Relaxed structures from a DFT study of the reaction WF6 → WF5* + F* (dissociative adsorption) on bare GaN(10-10)

They can include metastable forms and reference structures, such as a clean host or a free molecule. Learned potentials proposed many of the starting structures, and made any amorphous part.

A slab (F6Ga48N48W), relaxed in r2SCAN+rVV10 with the first 48 atoms held:
103
Lattice="10.8451 0 0 -4.9375 9.0948 0 0 0 27.5" pbc="T T F"
N 8.517 0.959 6
N 0.464 2.475 6
N 3.256 3.991 6
N 6.048 5.507 6
N -2.005 7.022 6
N 0.787 8.538 6
Ga 1.319 0.9 6.248
Ga 4.111 2.416 6.248
Ga 6.903 3.932 6.249
Ga -1.15 5.448 6.248
Ga 1.642 6.963 6.248
Ga 4.434 8.479 6.248
Ga 6.825 0.746 6.797
Ga -1.228 2.262 6.797
Ga 1.564 3.777 6.797
Ga 4.356 5.293 6.797
Ga -3.697 6.809 6.797
Ga -0.904 8.325 6.797
N 3.105 0.939 6.881
N 5.897 2.455 6.882
N -2.155 3.97 6.882
N 0.637 5.486 6.881
N 3.429 7.002 6.881
N -4.624 8.518 6.881
N 7.118 0.207 8.729
N -0.935 1.723 8.729
N 1.857 3.238 8.729
N 4.649 4.754 8.729
N -3.404 6.27 8.729
N -0.612 7.786 8.729
Ga -0.011 0.02 8.779
Ga 2.781 1.536 8.779
Ga 5.574 3.052 8.779
Ga -2.48 4.567 8.779
Ga 0.313 6.083 8.779
Ga 3.105 7.599 8.779
N 1.699 0.199 9.649
Ga 8.215 1.515 9.622
N 4.491 1.715 9.649
Ga 0.163 3.03 9.622
N 7.283 3.232 9.65
Ga 2.955 4.546 9.622
N -0.77 4.747 9.649
Ga 5.747 6.062 9.622
N 2.023 6.262 9.649
Ga -2.306 7.577 9.622
N 4.815 7.778 9.649
Ga 0.486 9.093 9.622
Ga 1.395 0.759 11.507
N 8.507 0.959 11.49
Ga 4.181 2.284 11.488
N 0.465 2.472 11.485
Ga 6.984 3.793 11.5
N 3.256 3.992 11.476
Ga -1.07 5.309 11.502
N 6.042 5.502 11.484
Ga 1.722 6.821 11.505
N -2.006 7.025 11.477
Ga 4.511 8.341 11.509
N 0.79 8.536 11.474
Ga 6.805 0.749 12.381
N 3.116 0.97 12.41
Ga 9.596 2.29 12.362
N 5.871 2.461 12.395
Ga 1.55 3.818 12.36
N -2.166 3.997 12.381
Ga 4.321 5.335 12.361
N 0.624 5.513 12.388
Ga -3.716 6.843 12.35
N 3.411 7.039 12.399
Ga -0.906 8.344 12.355
N -4.636 8.548 12.398
Ga 5.648 3.101 14.224
N 1.874 3.215 14.229
N 4.647 4.733 14.231
N -3.386 6.248 14.243
N -0.598 7.753 14.21
N 7.105 0.174 14.274
Ga 2.733 1.504 14.265
N 9.905 1.686 14.268
Ga -2.441 4.551 14.305
Ga 0.356 6.037 14.32
Ga 3.123 7.546 14.343
Ga 5.909 9.079 14.337
Ga 8.113 1.647 14.931
Ga 0.088 3.159 14.884
Ga 5.675 6.192 14.885
Ga -2.364 7.706 14.888
Ga 2.897 4.638 15.049
N 1.716 0.192 15.103
N 7.292 3.256 15.065
N -0.757 4.741 15.105
N 2.028 6.251 15.135
N 4.822 7.769 15.122
Ga 0.464 9.053 15.074
N 4.524 1.742 15.207
F 3.374 3.611 16.67
F -0.312 8.924 16.825
F 6.411 1.377 16.919
W 4.576 1.983 17.12
F 2.851 1.472 17.501
F 5.473 3.512 17.611
F 4.881 1.326 18.832

A slab (F6Ga48N48W), relaxed in r2SCAN+rVV10 with the first 48 atoms held:
103
Lattice="10.8451 0 0 -4.9375 9.0948 0 0 0 27.5" pbc="T T F"
N 8.517 0.959 6
N 0.464 2.475 6
N 3.256 3.991 6
N 6.048 5.507 6
N -2.005 7.022 6
N 0.787 8.538 6
Ga 1.319 0.9 6.248
Ga 4.111 2.416 6.248
Ga 6.903 3.932 6.249
Ga -1.15 5.448 6.248
Ga 1.642 6.963 6.248
Ga 4.434 8.479 6.248
Ga 6.825 0.746 6.797
Ga -1.228 2.262 6.797
Ga 1.564 3.777 6.797
Ga 4.356 5.293 6.797
Ga -3.697 6.809 6.797
Ga -0.904 8.325 6.797
N 3.105 0.939 6.881
N 5.897 2.455 6.882
N -2.155 3.97 6.882
N 0.637 5.486 6.881
N 3.429 7.002 6.881
N -4.624 8.518 6.881
N 7.118 0.207 8.729
N -0.935 1.723 8.729
N 1.857 3.238 8.729
N 4.649 4.754 8.729
N -3.404 6.27 8.729
N -0.612 7.786 8.729
Ga -0.011 0.02 8.779
Ga 2.781 1.536 8.779
Ga 5.574 3.052 8.779
Ga -2.48 4.567 8.779
Ga 0.313 6.083 8.779
Ga 3.105 7.599 8.779
N 1.699 0.199 9.649
Ga 8.215 1.515 9.622
N 4.491 1.715 9.649
Ga 0.163 3.03 9.622
N 7.283 3.232 9.65
Ga 2.955 4.546 9.622
N -0.77 4.747 9.649
Ga 5.747 6.062 9.622
N 2.023 6.262 9.649
Ga -2.306 7.577 9.622
N 4.815 7.778 9.649
Ga 0.486 9.093 9.622
Ga 1.399 0.758 11.508
N 8.508 0.957 11.49
Ga 4.181 2.286 11.488
N 0.469 2.471 11.474
Ga 6.983 3.792 11.501
N 3.255 3.993 11.47
Ga -1.071 5.311 11.504
N 6.039 5.499 11.486
Ga 1.721 6.822 11.506
N -2.006 7.026 11.485
Ga 4.512 8.338 11.51
N 0.788 8.536 11.478
Ga -1.241 2.293 12.346
Ga 1.548 3.824 12.348
Ga 6.802 0.754 12.375
N 3.12 0.968 12.412
N 5.87 2.462 12.396
N -2.166 3.996 12.384
Ga 4.315 5.331 12.367
N 0.62 5.521 12.393
Ga 7.126 6.834 12.354
N 3.41 7.039 12.4
Ga -0.906 8.345 12.365
N -4.631 8.542 12.395
N -0.906 1.681 14.24
Ga 5.647 3.106 14.231
N 1.867 3.214 14.189
N 4.632 4.728 14.231
N -0.596 7.772 14.247
N 7.102 0.169 14.275
Ga 2.741 1.514 14.265
Ga -2.44 4.536 14.318
Ga 0.361 6.041 14.334
N 7.45 6.232 14.255
Ga 3.12 7.531 14.347
Ga -4.922 9.069 14.329
Ga 8.161 1.622 14.872
Ga 0.1 3.162 14.873
Ga 5.659 6.178 14.905
Ga -2.377 7.696 14.889
N 7.313 3.2 15.05
N 1.726 0.193 15.103
Ga 2.883 4.607 15.077
N -0.756 4.739 15.108
N 2.035 6.235 15.142
N 4.824 7.77 15.118
Ga 0.464 9.088 15.082
N 4.513 1.798 15.245
F 2.985 3.425 16.658
F 5.289 3.839 16.846
F 0.188 9.065 16.932
W 4.55 2.129 17.158
F 3.078 1.101 17.551
F 6.251 1.82 17.78
F 4.146 2.872 18.825

A slab (F6Ga48N48W), relaxed in r2SCAN+rVV10 with the first 48 atoms held:
103
Lattice="10.8451 0 0 -4.9375 9.0948 0 0 0 27.5" pbc="T T F"
N 8.517 0.959 6
N 0.464 2.475 6
N 3.256 3.991 6
N 6.048 5.507 6
N -2.005 7.022 6
N 0.787 8.538 6
Ga 1.319 0.9 6.248
Ga 4.111 2.416 6.248
Ga 6.903 3.932 6.249
Ga -1.15 5.448 6.248
Ga 1.642 6.964 6.248
Ga 4.434 8.479 6.248
Ga 6.825 0.746 6.797
Ga -1.228 2.262 6.797
Ga 1.564 3.777 6.797
Ga 4.356 5.293 6.797
Ga -3.697 6.809 6.797
Ga -0.904 8.325 6.797
N 3.105 0.939 6.881
N 5.898 2.455 6.882
N -2.156 3.97 6.882
N 0.637 5.486 6.881
N 3.429 7.002 6.882
N -4.624 8.518 6.882
N 7.118 0.207 8.729
N -0.935 1.723 8.729
N 1.857 3.238 8.729
N 4.649 4.754 8.729
N -3.404 6.27 8.729
N -0.612 7.786 8.729
Ga -0.011 0.02 8.779
Ga 2.781 1.536 8.779
Ga 5.574 3.052 8.779
Ga -2.48 4.567 8.779
Ga 0.313 6.083 8.779
Ga 3.105 7.599 8.779
N 1.699 0.199 9.649
Ga 8.215 1.515 9.622
N 4.491 1.715 9.649
Ga 0.162 3.03 9.622
N 7.283 3.232 9.65
Ga 2.955 4.546 9.622
N -0.77 4.747 9.649
Ga 5.746 6.062 9.622
N 2.023 6.262 9.649
Ga -2.306 7.578 9.622
N 4.815 7.778 9.649
Ga 0.486 9.093 9.622
Ga 1.391 0.756 11.5
N 8.515 0.962 11.477
Ga 4.183 2.285 11.488
N 0.471 2.477 11.484
Ga 6.98 3.792 11.508
N 3.255 3.991 11.476
Ga -1.076 5.308 11.509
N 6.05 5.504 11.486
Ga 1.718 6.819 11.505
N -1.999 7.03 11.49
Ga 4.507 8.337 11.502
N 0.787 8.535 11.474
Ga 6.81 0.758 12.355
N 3.115 0.964 12.394
Ga -1.246 2.297 12.35
N 5.865 2.463 12.41
Ga 1.548 3.83 12.361
N 8.67 3.997 12.399
Ga 4.33 5.328 12.36
N 0.615 5.521 12.398
Ga -3.709 6.843 12.363
N 3.413 7.028 12.387
Ga -0.896 8.344 12.38
N 6.204 8.541 12.382
N 7.137 0.178 14.21
Ga 2.698 1.501 14.223
N 9.918 1.696 14.243
N 1.875 3.229 14.23
N 4.659 4.728 14.229
Ga 5.627 3.075 14.264
Ga -2.457 4.538 14.337
Ga 0.347 6.039 14.342
N -3.371 6.255 14.268
Ga 3.12 7.538 14.32
N -0.578 7.779 14.273
Ga 5.889 9.074 14.305
Ga 8.138 1.633 14.888
Ga 0.092 3.162 14.885
Ga 5.679 6.195 14.884
Ga -2.361 7.736 14.931
Ga 2.908 4.645 15.049
N 1.674 0.206 15.065
N 7.28 3.213 15.103
N -0.766 4.736 15.121
N 2.029 6.252 15.135
N 4.812 7.766 15.105
Ga 0.531 9.09 15.075
N 4.452 1.704 15.206
F 3.508 3.684 16.671
F 6.004 0.582 16.824
F -1.201 9.012 16.912
W 4.223 1.79 17.119
F 5.585 2.962 17.507
F 2.452 1.863 17.609
F 4.605 1.171 18.83

A slab (F6Ga48N48W), relaxed in r2SCAN+rVV10 with the first 48 atoms held:
103
Lattice="10.8451 0 0 -4.9375 9.0948 0 0 0 27.5" pbc="T T F"
N 8.517 0.959 6
N 0.464 2.475 6
N 3.256 3.991 6
N 6.048 5.507 6
N -2.005 7.022 6
N 0.787 8.538 6
Ga 1.319 0.9 6.248
Ga 4.111 2.416 6.248
Ga 6.903 3.932 6.249
Ga -1.15 5.448 6.248
Ga 1.642 6.963 6.248
Ga 4.434 8.479 6.248
Ga 6.825 0.746 6.797
Ga -1.228 2.262 6.797
Ga 1.564 3.777 6.797
Ga 4.356 5.293 6.797
Ga -3.697 6.809 6.797
Ga -0.904 8.325 6.797
N 3.105 0.939 6.881
N 5.897 2.455 6.882
N -2.155 3.97 6.882
N 0.637 5.486 6.881
N 3.429 7.002 6.881
N -4.624 8.518 6.881
N 7.118 0.207 8.729
N -0.935 1.723 8.729
N 1.857 3.238 8.729
N 4.649 4.754 8.729
N -3.404 6.27 8.729
N -0.612 7.786 8.729
Ga -0.011 0.02 8.779
Ga 2.781 1.536 8.779
Ga 5.574 3.052 8.779
Ga -2.48 4.567 8.779
Ga 0.313 6.083 8.779
Ga 3.105 7.599 8.779
N 1.699 0.199 9.649
Ga 8.215 1.515 9.622
N 4.491 1.715 9.649
Ga 0.163 3.03 9.622
N 7.283 3.232 9.65
Ga 2.955 4.546 9.622
N -0.77 4.747 9.649
Ga 5.747 6.062 9.622
N 2.023 6.262 9.649
Ga -2.306 7.577 9.622
N 4.815 7.778 9.649
Ga 0.486 9.093 9.622
Ga 1.402 0.758 11.51
N 8.506 0.958 11.49
Ga 4.18 2.286 11.489
N 0.467 2.468 11.474
Ga 6.983 3.791 11.503
N 3.256 3.993 11.47
Ga -1.075 5.311 11.504
N 6.043 5.499 11.485
Ga 1.72 6.822 11.506
N -2.007 7.027 11.482
Ga 4.515 8.342 11.509
N 0.788 8.536 11.473
Ga -1.243 2.292 12.348
Ga 1.545 3.82 12.342
Ga 6.798 0.749 12.38
N 3.122 0.973 12.421
N 5.867 2.46 12.405
N 8.675 3.994 12.391
Ga 4.321 5.334 12.359
N 0.617 5.517 12.388
Ga 7.13 6.835 12.358
N 3.414 7.041 12.393
Ga -0.903 8.348 12.366
N -4.627 8.544 12.401
N -0.905 1.683 14.243
Ga 5.657 3.09 14.237
N 1.875 3.202 14.19
N 4.641 4.718 14.225
N -0.606 7.788 14.222
N 7.095 0.186 14.265
Ga 2.753 1.499 14.279
Ga -2.445 4.536 14.325
Ga 0.34 6.059 14.326
N 7.449 6.234 14.261
Ga 3.121 7.556 14.334
Ga -4.916 9.072 14.335
Ga 8.16 1.622 14.876
Ga 0.101 3.166 14.868
Ga 5.657 6.178 14.906
Ga -2.368 7.698 14.898
Ga 2.866 4.646 14.994
N 1.729 0.195 15.131
N 7.31 3.202 15.08
N -0.755 4.74 15.102
N 2.028 6.254 15.096
N 4.823 7.772 15.114
Ga 0.501 9.014 15.174
N 4.511 1.805 15.359
F 2.938 3.548 16.684
F 5.319 4.044 16.906
F 0.476 8.515 16.862
W 4.485 2.384 17.183
F 3.308 1.057 17.641
F 6.085 1.739 17.75
F 4.057 3.053 18.883

A slab (F6Ga48N48W), relaxed in r2SCAN+rVV10 with the first 48 atoms held:
103
Lattice="10.8451 0 0 -4.9375 9.0948 0 0 0 27.5" pbc="T T F"
N 8.517 0.959 6
N 0.464 2.475 6
N 3.256 3.991 6
N 6.048 5.507 6
N -2.005 7.022 6
N 0.787 8.538 6
Ga 1.319 0.9 6.248
Ga 4.111 2.416 6.248
Ga 6.903 3.932 6.249
Ga -1.15 5.448 6.248
Ga 1.642 6.963 6.248
Ga 4.434 8.479 6.248
Ga 6.825 0.746 6.797
Ga -1.228 2.262 6.797
Ga 1.564 3.777 6.797
Ga 4.356 5.293 6.797
Ga -3.697 6.809 6.797
Ga -0.904 8.325 6.797
N 3.105 0.939 6.881
N 5.897 2.455 6.882
N -2.155 3.97 6.882
N 0.637 5.486 6.881
N 3.429 7.002 6.881
N -4.624 8.518 6.881
N 7.118 0.207 8.729
N -0.935 1.723 8.729
N 1.857 3.238 8.729
N 4.649 4.754 8.729
N -3.404 6.27 8.729
N -0.612 7.786 8.729
Ga -0.011 0.02 8.779
Ga 2.781 1.536 8.779
Ga 5.574 3.052 8.779
Ga -2.48 4.567 8.779
Ga 0.313 6.083 8.779
Ga 3.105 7.599 8.779
N 1.699 0.199 9.649
Ga 8.215 1.515 9.622
N 4.491 1.715 9.649
Ga 0.163 3.03 9.622
N 7.283 3.232 9.65
Ga 2.955 4.546 9.622
N -0.77 4.747 9.649
Ga 5.747 6.062 9.622
N 2.023 6.262 9.649
Ga -2.306 7.577 9.622
N 4.815 7.778 9.649
Ga 0.486 9.093 9.622
Ga 1.394 0.756 11.502
N 8.514 0.964 11.482
Ga 4.183 2.287 11.489
N 0.473 2.475 11.485
Ga 6.977 3.785 11.51
N 3.254 3.992 11.47
Ga -1.079 5.305 11.509
N 6.052 5.5 11.474
Ga 1.719 6.82 11.506
N -1.998 7.031 11.49
Ga 4.508 8.342 11.504
N 0.789 8.536 11.473
Ga 4.331 5.332 12.342
Ga 7.132 6.838 12.348
Ga 6.805 0.757 12.366
N 3.118 0.967 12.404
Ga -1.239 2.291 12.358
N 5.86 2.459 12.421
Ga 1.55 3.829 12.359
N 8.669 3.987 12.401
N 0.612 5.519 12.393
N 3.414 7.035 12.388
Ga -0.892 8.348 12.38
N -4.636 8.543 12.39
N 7.113 0.203 14.222
Ga 2.704 1.486 14.236
N 1.893 3.225 14.225
N 4.67 4.718 14.191
N 7.459 6.222 14.244
N -0.909 1.696 14.262
Ga 5.621 3.055 14.279
Ga 8.385 4.516 14.335
Ga 0.341 6.045 14.333
Ga 3.11 7.562 14.325
N -0.581 7.793 14.265
Ga 5.904 9.068 14.325
Ga 8.149 1.63 14.899
Ga 0.115 3.167 14.908
Ga 5.667 6.186 14.869
Ga -2.366 7.681 14.876
Ga 2.919 4.674 14.995
N 1.71 0.16 15.079
N 7.271 3.203 15.13
N -0.768 4.735 15.114
N 2.027 6.253 15.095
N 4.813 7.762 15.102
Ga 0.544 9.037 15.175
N 4.404 1.747 15.36
F 3.797 4.016 16.684
F 2.086 2.287 16.903
F 0.979 8.79 16.863
W 3.932 2.084 17.182
F 5.685 2.352 17.64
F 3.603 0.388 17.746
F 3.601 2.803 18.883

A slab (F6Ga48N48W), relaxed in r2SCAN+rVV10 with the first 48 atoms held:
103
Lattice="10.8451 0 0 -4.9375 9.0948 0 0 0 27.5" pbc="T T F"
N 8.517 0.959 6
N 0.464 2.475 6
N 3.256 3.991 6
N 6.048 5.507 6
N -2.005 7.022 6
N 0.787 8.538 6
Ga 1.319 0.9 6.248
Ga 4.111 2.416 6.248
Ga 6.903 3.932 6.249
Ga -1.15 5.448 6.248
Ga 1.642 6.963 6.248
Ga 4.434 8.479 6.248
Ga 6.825 0.746 6.797
Ga -1.228 2.262 6.797
Ga 1.564 3.777 6.797
Ga 4.356 5.293 6.797
Ga -3.697 6.809 6.797
Ga -0.904 8.325 6.797
N 3.105 0.939 6.881
N 5.897 2.455 6.882
N -2.155 3.97 6.882
N 0.637 5.486 6.881
N 3.429 7.002 6.881
N -4.624 8.518 6.881
N 7.118 0.207 8.729
N -0.935 1.723 8.729
N 1.857 3.238 8.729
N 4.649 4.754 8.729
N -3.404 6.27 8.729
N -0.612 7.786 8.729
Ga -0.011 0.02 8.779
Ga 2.781 1.536 8.779
Ga 5.574 3.052 8.779
Ga -2.48 4.567 8.779
Ga 0.313 6.083 8.779
Ga 3.105 7.599 8.779
N 1.699 0.199 9.649
Ga 8.215 1.515 9.622
N 4.491 1.715 9.649
Ga 0.163 3.03 9.622
N 7.283 3.232 9.65
Ga 2.955 4.546 9.622
N -0.77 4.747 9.649
Ga 5.747 6.062 9.622
N 2.023 6.262 9.649
Ga -2.306 7.577 9.622
N 4.815 7.778 9.649
Ga 0.486 9.093 9.622
Ga 1.382 0.759 11.499
N 8.511 0.956 11.484
Ga 4.182 2.288 11.481
N 0.458 2.471 11.476
Ga 6.995 3.796 11.491
N 3.253 3.993 11.473
Ga -1.079 5.301 11.507
N 6.041 5.5 11.488
Ga 1.721 6.83 11.504
N -2.005 7.025 11.484
Ga 4.517 8.344 11.516
N 0.793 8.546 11.481
Ga 1.536 3.82 12.335
Ga 6.828 0.753 12.407
N 3.119 0.966 12.403
Ga 9.588 2.277 12.389
N 5.874 2.458 12.371
N 8.674 3.992 12.395
Ga 4.314 5.341 12.357
N 0.618 5.52 12.387
Ga 7.128 6.84 12.357
N 3.408 7.042 12.401
Ga -0.899 8.342 12.355
N -4.626 8.548 12.412
Ga 2.679 1.496 14.213
N 9.915 1.693 14.24
Ga 5.725 3.136 14.161
N 1.866 3.216 14.199
N 4.635 4.713 14.231
N -3.381 6.226 14.249
N -0.61 7.766 14.242
N 7.12 0.202 14.278
Ga 8.395 4.507 14.339
Ga 0.342 6.026 14.316
Ga 10.838 0.002 14.366
Ga 3.129 7.567 14.351
Ga 0.077 3.144 14.885
Ga 5.676 6.168 14.884
Ga -2.388 7.695 14.89
Ga 2.868 4.646 15.004
N 1.731 0.203 15.147
N 7.285 3.213 15.109
N -0.756 4.736 15.114
N 2.02 6.26 15.126
N 4.84 7.743 15.093
Ga 0.53 8.998 15.071
Ga 8.2 1.587 15.199
N 4.543 1.798 15.229
F 2.984 3.361 16.691
F 8.55 0.985 16.824
F 4.969 0.033 16.892
W 4.553 2.177 17.006
F 5.193 3.913 17.129
F 6.092 1.864 17.94
F 3.315 1.429 18.118

A slab (F6Ga48N48W), relaxed in r2SCAN+rVV10 with the first 48 atoms held:
103
Lattice="10.8451 0 0 -4.9375 9.0948 0 0 0 27.5" pbc="T T F"
N 8.517 0.959 6
N 0.464 2.475 6
N 3.256 3.991 6
N 6.048 5.507 6
N -2.005 7.022 6
N 0.787 8.538 6
Ga 1.319 0.9 6.248
Ga 4.111 2.416 6.248
Ga 6.903 3.932 6.249
Ga -1.15 5.448 6.248
Ga 1.642 6.964 6.248
Ga 4.434 8.479 6.248
Ga 6.825 0.746 6.797
Ga -1.228 2.262 6.797
Ga 1.564 3.777 6.797
Ga 4.356 5.293 6.797
Ga -3.697 6.809 6.797
Ga -0.904 8.325 6.797
N 3.105 0.939 6.881
N 5.898 2.455 6.882
N -2.156 3.97 6.882
N 0.637 5.486 6.881
N 3.429 7.002 6.882
N -4.624 8.518 6.882
N 7.118 0.207 8.729
N -0.935 1.723 8.729
N 1.857 3.238 8.729
N 4.649 4.754 8.729
N -3.404 6.27 8.729
N -0.612 7.786 8.729
Ga -0.011 0.02 8.779
Ga 2.781 1.536 8.779
Ga 5.574 3.052 8.779
Ga -2.48 4.567 8.779
Ga 0.313 6.083 8.779
Ga 3.105 7.599 8.779
N 1.699 0.199 9.649
Ga 8.215 1.515 9.622
N 4.491 1.715 9.649
Ga 0.162 3.03 9.622
N 7.283 3.232 9.65
Ga 2.955 4.546 9.622
N -0.77 4.747 9.649
Ga 5.746 6.062 9.622
N 2.023 6.262 9.649
Ga -2.306 7.578 9.622
N 4.815 7.778 9.649
Ga 0.486 9.093 9.622
Ga 1.412 0.753 11.524
N 8.49 0.963 11.498
Ga 4.182 2.279 11.494
N 0.463 2.457 11.476
Ga 6.982 3.783 11.511
N 3.259 3.986 11.462
Ga -1.098 5.314 11.482
N 6.055 5.499 11.484
Ga 1.714 6.835 11.485
N -2.003 7.044 11.493
Ga 4.526 8.364 11.488
N 0.782 8.543 11.483
Ga 1.556 3.795 12.334
Ga 4.332 5.323 12.34
N 0.624 5.489 12.32
N 3.43 7.029 12.329
Ga 6.777 0.753 12.419
Ga 9.595 2.289 12.359
N 5.854 2.472 12.426
N -2.168 3.999 12.393
Ga -3.712 6.838 12.375
Ga -0.898 8.369 12.41
N -4.631 8.545 12.406
N 3.119 0.992 12.455
N 1.856 3.285 14.215
N 4.576 4.793 14.217
Ga 0.254 5.949 14.172
Ga 3.253 7.574 14.193
N -0.596 7.715 14.231
N 7.142 0.146 14.27
Ga 2.782 1.567 14.336
N 9.915 1.673 14.256
Ga 5.593 3.123 14.26
Ga 8.382 4.535 14.333
N -3.384 6.25 14.281
Ga -4.901 9.08 14.347
Ga 8.118 1.625 14.896
Ga 0.086 3.137 14.882
Ga 5.682 6.163 14.946
Ga -2.345 7.729 14.922
N 1.926 6.44 15.024
N 1.742 0.227 15.122
N 7.274 3.213 15.061
N -0.77 4.712 15.119
Ga 2.807 4.761 15.054
N 4.853 7.767 15.136
Ga 0.912 8.254 15.306
N 4.36 2.098 15.417
F 2.884 3.899 16.767
F 5.332 4.292 16.863
F 0.432 8.593 16.953
W 4.467 2.622 17.179
F 3.236 1.358 17.681
F 6.065 1.914 17.685
F 4.101 3.331 18.894
